DFT results

- rutile GeO$_{2}$, complex of arsenic incorporated on the germanium sublattice and arsenic incorporated on the germanium sublattice, charge +1, spin 1/2, about C2v symmetry, nucleus: Ge with 6 O at 1.86 to 1.91 Å, 3.44 Å from the atom with the most spin, mean of 2 alike: PBEsol on HSE06 geometries (remark: this charge is never the stable one) germanium-73 quadrupole coupling constant (QCC) 15.8 MHz, integrated spin magnetization in the atom's Voronoi volume 0.007 electrons